Computed values

When 12H-Ru2Cr2Ba6Na2O17 is calculated with HSE06, the calculated least direct gap is 2.32 eV. We ran r2SCAN on AgScSe2O6 (Pnma) and found that its density is 4.71 g/cm³. We ran r2SCAN on Al2MnTi (P4/mmm) and found that its bulk modulus is 100 GPa. We ran r2SCAN on PdScAs (P-62m) and found that its electrons per atom (filled shells, Sc 3d) is 1.9, its band centre from the Fermi level (filled shells, Sc 3d) is -2.71 eV, its electrons per atom (filled shells, Pd 4d) is 9.2, its band centre from the Fermi level (filled shells, Pd 4d) is -3.60 eV, its electrons per atom (filled shells, As 4s) is 1.6 and its band centre from the Fermi level (filled shells, As 4s) is -12.14 eV. We ran r2SCAN on Cu8SeS5 (F-43m) and found that its states at the Fermi level is 0.26 per eV per atom. When Mo3S4 (P-1) is calculated with r2SCAN, the mean Bader basin volume (Mo) is 13.1 Å³ and the mean Bader basin volume (S) is 18.7 Å³. When IrTe5 (C2/m) is calculated with r2SCAN+rVV10, the states at the Fermi level per eV per atom of its element (Ir 5d) is 0.35, the states at the Fermi level per eV per atom of its element (Te 5s) is 0.036 and the states at the Fermi level per eV per atom of its element (Te 5p) is 0.46. We ran HSE06 on RhFe2Ba3O9 (P63mc) and found that its calculated band gap is 1.0 eV.